First-principles data

Task: estimate the r²SCAN result for S substituting for Te (site 3 of 8) in MgCd7Te8 [Cm] (1 in 24).
Answer: substitution energy -0.30 eV

Q: What does HSE06 give for Hf2Ti2Ni4SiGe3 [Cm]?
A: The E_form is -0.81 eV atom⁻¹.

Task: estimate the r²SCAN result for Tl substituting for In in Ti5In2 [C2/m] (1 in 8).
Answer: substitution energy 0.58 eV

Q: What does LDA give for KLi2F3 [I4/mmm] (remark: doubtful: it includes the strain energy of another functional's geometry)?
A: The E_form is -3.03 eV atom⁻¹.

Task: estimate the HSE06 result for the (100) surface of RbSrCl2Br [P4/mbm] (3.8 Å film).
Answer: electron affinity 1.93 eV

Q: What does r²SCAN give for the neutral Ni vacancy (site 1 of 2) in CuNi2GeO6 [R3] (40-atom cell)?
A: The average displacement of first-nearest-neighbor atoms away from the defect site is 0.136 Å and the largest host-atom relaxation distance is 0.191 Å.

Task: estimate the r²SCAN result for a neutral Zn-on-Ag antisite (11-fold site) in Ag6ZnSn2 [Immm] (27-atom cell, from the pure elements).
Answer: E_f 0.02 eV

Task: estimate the r²SCAN result for the (100) surface of LaGa3Al [I4mm] (6.7 Å film).
Answer: work function φ 4.03 eV

Task: estimate the PET-MAD-S 1.6 (machine-learned potential) result for ScTe2 [C2/m].
Answer: cell volume per atom 27.3 Å³/atom

Q: What does HSE06@PBE give for a freestanding sheet of Sn2SSe [Pmc21] (3 layers)?
A: The calculated band gap Eg is 1.08 eV.

Task: estimate the SevenNet-0 (machine-learned potential) result for the neutral vanadium vacancy in V3Pd4 [P6/mmm] (28-atom cell, Pd-rich).
Answer: E_f 0.41 eV

Task: estimate the PBEsol result for Cu substituting for Zn in Sc4Co3Zn [P4/mmm] (1 in 4).
Answer: density of states N(E) averaged over approximately EF ± 0.4 eV 0.566 states/eV per atom, spin polarization P close to the Fermi level 1.46 % and highest spin moment of any atom 0.419 μ_B

Q: What does MS0 give for the (001) surface of BaSnS3 [Pnma] (7.3 Å film)?
A: The electron affinity is 3.25 eV.

Task: estimate the LAK result for PbAt2 [R-3m].
Answer: effective mass of electrons 0.21 mₑ

Q: What does r²SCAN+D3(BJ) give for Ge substituting for Bi in demicheleite-(Cl) (BiSCl) [Pnma] (1 in 8)?
A: The unit-cell parameter a is 7.816 Å, the b is 3.970 Å, the c lattice constant is 9.888 Å, the ⟨dNN⟩ (dopant site, 5-fold coordination) is 2.684 Å and the change in average atomic volume is -0.586 %.

Q: What does MS-B86bl give for a neutral Pd-on-Zn antisite (next to 4 Pd and 4 Zn) in TiPdZn2 [F-43m] (32-atom cell, from the pure elements) (remark: doubtful: it includes the strain energy of another functional's geometry)?
A: The E_f is 0.01 eV.

Q: What does MACE-MPA-0 (machine-learned potential) give for Fe11Si [Cmmm]?
A: The compression modulus is 198 GPa.

Task: estimate the PBEsol result for Ir substituting for Ta in α-Ta2C (5.56% Ir).
Answer: density of states N(E) averaged over approximately EF ± 0.4 eV 0.335 states/eV per atom

Q: What does r²SCAN+rVV10 give for Zr substituting for V (site 1 of 2) in V5MoSi2 [P-4m2] (1 in 20)?
A: The density of states N(E) averaged over approximately EF ± 0.4 eV is 0.999 states/eV per atom.

Q: What does r²SCAN+D3(BJ) give for the (110) surface of Ti2Pd2GaBi [I-42d] (8.6 Å film)?
A: The surface energy σ is 1.85 J m-2.

Q: What does LDA give for the neutral F interstitial in Hf2ZrGeO8 [I-42m] (24-atom cell)?
A: The total spin moment per cell is 0.931 μ_B and the highest spin moment of any atom is 0.166 μ_B.

Task: estimate the TASK result for KLiZnTe2 [C2/m].
Answer: hole conductivity effective mass (directional harmonic mean) 0.569 mₑ

Task: estimate the HSE06 result for Fe substituting for Al in Y3RhIn2Al3 [P31m] (1 in 9).
Answer: density of states N(E) averaged over approximately EF ± 0.4 eV 0.336 states/eV per atom, spin polarization P close to the Fermi level 1.65 %, total spin moment per cell 3.598 μ_B and highest spin moment of any atom 3.537 μ_B

Q: What does PET-OMAD-S (machine-learned potential) give for La2Zn2SiGe [C2/m]?
A: The transverse acoustic velocity vT in polycrystalline form is 2.701 km s⁻¹ and the ΘD (elastic) is 318.2 K.

Task: estimate the r²SCAN+D3(BJ) result for the (100) surface of Cs2MoOF5 [I4mm] (12.9 Å film).
Answer: highest spin moment of any atom 0.522 μ_B

Task: estimate the GW (G0W0 from r²SCAN) result for Cl substituting for I in Cu2HgBr3I [P1] (1 in 5).
Answer: calculated largest spacing between adjacent energy levels near the Fermi level 0.924 eV and calculated HOMO-LUMO energy gap ΔEHL 0.924 eV

Task: estimate the r²SCAN result for Sn substituting for Sb in CaZnSbH [R3m] (12.5% Sn) (remark: doubtful: the moment doesn't fit the electron count, so bands are partly filled on this k-mesh).
Answer: total spin moment per cell 0.555 μ_B and highest spin moment of any atom 0.109 μ_B

Task: estimate the r²SCAN result for S substituting for P in Ni8In2P [P4/mmm] (1 in 4).
Answer: substitution energy 0.80 eV

Q: What does r²SCAN give for Zr10Mo10B2C13 [P-1] (close pair)?
A: The minimum distance between the two boron atoms is 3.097 Å.

Task: estimate the PBEsol result for Mg2Cd2HgSeTe4 [Cm].
Answer: cell volume per atom 32.6 Å³/atom

Task: estimate the SevenNet-0 (machine-learned potential) result for the (11-20) surface of Ta4C2SbAs [P-6m2] (5.0 Å film).
Answer: surface energy σ 1.57 J m-2

Task: estimate the HSE06 result for Sc2Rh4Ag2B [I4/mmm].
Answer: density of states N(E) averaged over approximately EF ± 0.4 eV 0.219 states/eV per atom, shear modulus (VRH average) 62.87 GPa, Young's modulus (Voigt–Reuss–Hill average) 167.5 GPa, C11 272.5 GPa, C12 73.34 GPa and C13 141.1 GPa